Within r²SCAN, O_i in FeSi-type RuSi (space group P2_13) is found to have a distance from the O atom to its nearest neighbour, Si (charge 0) of 1.72 Å. O_N in α-Si3N4 (on the 6c site with 3 Si neighbours at a mean 1.73 Å) was studied in DD-RSH-CAM, where its distance from the O atom to its nearest neighbour, Si (charge +1) equals 1.77 Å, its displacement of the O atom from the lattice site (charge +1) equals 0.02 Å, its distance from the O atom to its nearest neighbour, Si (charge -1) equals 1.63 Å and its displacement of the O atom from the lattice site (charge -1) equals 0.22 Å. Within r²SCAN, O_i in zincblende Ge0.5Si0.5 is found to have a distance from the O atom to its nearest neighbour, Si (charge 0) of 1.62 Å.